DFT results

We ran r²SCAN, with a whole hole on BC8 Si and found that its cross-section at the first peak of the Si K edge with a whole hole is 0.173 Mb, its first peak of the Si K edge with a whole hole is 1841.9 eV, its first inflection of the Si K edge with a whole hole is 1839.4 eV and its tallest peak of the Si K edge with a whole hole is 1841.9 eV.